rev-vdW-DF2 run on Al₅MoTi₂ (P4/mmm), Ti_Al⁰ (next to 8 Al and 4 Mo), simulation box of 32 atoms finished: D(E) averaged from about 0.4 eV below to about 0.4 eV above EF = 0.700 states/eV per atom
rev-vdW-DF2 run on AgPdBr₆ (C2/m) finished: D(E) averaged from about 0.4 eV below to about 0.4 eV above EF = 0.489 states/eV per atom
HSE12s run on Co₂Fe₇Y₃ (C2/m) finished: D(E) averaged from about 0.4 eV below to about 0.4 eV above EF = 0.438 states/eV per atom, spin polarization P close to the Fermi level = -34.67 %, largest on-site spin moment = 3.102 Bohr magnetons
TM run on rutile iridium oxide, Co_Ir, with 25% cobalt finished: D(E) averaged from about 0.4 eV below to about 0.4 eV above EF = 0.485 states/eV per atom
r2SCAN run on Ga₂Zn₂Mn₃ (C2/m) finished: D(E) averaged from about 0.4 eV below to about 0.4 eV above EF = 0.508 states/eV per atom, spin polarization P close to the Fermi level = -45.31 %, largest on-site spin moment = 3.306 Bohr magnetons
OFR2 run on InZn₃Pt₄Sr₂ (P-4m2), In_Sr⁰, simulation box of 30 atoms finished: D(E) averaged from about 0.4 eV below to about 0.4 eV above EF = 0.351 states/eV per atom
HSE06 run on Pt₅Mo (P-62m) finished: D(E) averaged from about 0.4 eV below to about 0.4 eV above EF = 0.791 states/eV per atom
HSE06 run on InNi₂Lu₂ (P4/mbm), Mg_In, 1/6 substitution finished: D(E) averaged from about 0.4 eV below to about 0.4 eV above EF = 0.456 states/eV per atom